Calculated properties

BiNa2Cs in No. 225 | MACE-MPA-0 (machine-learned potential) | bulk modulus K 21 GPa
PbIn2ZnAs4 in No. 121 | PET-OMat-S (machine-learned potential) | bulk modulus K 48 GPa
CO2 in P42/mnm, at 4 GPa | r²SCAN+D3(BJ) | bulk modulus K 33 GPa; vs experimental value: CO2 (I, Pa-3) at ambient pressure: bulk modulus 6.1 GPa
Al3Cu2Gd in No. 191 | PET-OMat-S (machine-learned potential) | bulk modulus K 93 GPa
Ni3Hf in No. 59, lattice parameters set to NbNi3 values | r²SCAN | bulk modulus K 244 GPa
GaZn2AgO4 in No. 40 | SevenNet-0 (machine-learned potential) | bulk modulus K 114 GPa
Zr3Ge in No. 223 | GGA-PBEsol | bulk modulus K 115 GPa
TiWSe4 in P2/m, on the lattice of HfWSe4 | r²SCAN+rVV10 | bulk modulus K 30 GPa
HgEu in No. 221 | PET-OMat-S (machine-learned potential) | bulk modulus K 35 GPa
PtIr6 in No. 12 | HSE | bulk modulus K 379 GPa
RuBa2N2 in No. 139 | GGA-PBEsol | bulk modulus K 63 GPa
Pd2Ir3 in No. 139 | PET-OMat-S (machine-learned potential) | bulk modulus K 256 GPa
Ga2Zn2MgSr in No. 164 | PET-OMat-S (machine-learned potential) | bulk modulus K 44 GPa
LaOs2In2B in P4/mmm | PET-OMat-S (machine-learned potential) | bulk modulus K 132 GPa
Al2CoIr2HfTi2 in No. 115 | MACE-MPA-0 (machine-learned potential) | bulk modulus K 165 GPa
BiNi4Ag4 in No. 139 | GGA-PBEsol | bulk modulus K 133 GPa
Ti3Ni2In3 in P-62m | SevenNet-0 (machine-learned potential) | bulk modulus K 110 GPa
KNiSbBr2Cl4 in C2 | GGA-PBEsol | bulk modulus K 16 GPa
NiCu in No. 51, lattice parameters set to CuPt values | SevenNet-l3i5 (machine-learned potential) | bulk modulus K 55 GPa
Hf2RePt in P4/mmm | GGA-PBEsol | bulk modulus K 211 GPa
Ca7Bi3O2 in I4/mmm, on the lattice of Sr7Bi3O2 | MACE-MPA-0 (machine-learned potential) | bulk modulus K 22 GPa
ordered AlAs0.75Sb0.25 in No. 24 | GGA-PBEsol | bulk modulus K 66 GPa
AlCr2VB4 in No. 47 | GGA-PBEsol | bulk modulus K 260 GPa
Zn6Se4TeS in No. 21 | SevenNet-l3i5 (machine-learned potential) | bulk modulus K 57 GPa